Computed values

1. KGe3AsSe5 (P1): r2SCAN density 4.28 g/cm³, energy above competing phases 55 meV/atom, cohesive energy 3.25 eV/atom
2. B2 SrTe: r²SCAN+rVV10 volume 33 Å³ per atom
3. C2 Hg1 O6 Sr1 (#148): r2SCAN density 5.08 g/cm³, energy above competing phases 30 meV/atom, cohesive energy 5.17 eV/atom
4. Al3 Lu1 Rh4 (#65): r2SCAN formation energy -1.1 eV per atom
5. Hf1 K1 O6 Re1 (#129): r2SCAN formation energy -2.5 eV per atom
6. Ba1 Na2 O4 Si1 (#121): r2SCAN density 4.07 g/cm³, energy above competing phases 32 meV/atom, cohesive energy 5.20 eV/atom
7. half-Heusler YNiSb: r2SCAN calculated band gap 0.4 eV
8. TiCuSn (P63mc): PBE density 7.44 g/cm³, energy above competing phases 12 meV/atom, cohesive energy 4.21 eV/atom, states at Fermi level 0.51 per eV per atom